Calculated properties

## Tm<sub>2</sub>O<sub>2</sub>S (P-3m1)
r2SCAN meta-GGA results
electron mass m* in the basal (ab) plane: 0.62 m₀
electron effective mass m<sub>e</sub>* along the c direction: 0.81 m₀

## KFePO<sub>4</sub> (P2<sub>1</sub>/c)
r2SCAN+U results
electron effective mass m<sub>e</sub>* at 5° from c: 11 m₀
m<sub>e</sub>*[010]: 12 m₀
CB effective mass m<sub>e</sub>* at 5° from the a* direction: 12 m₀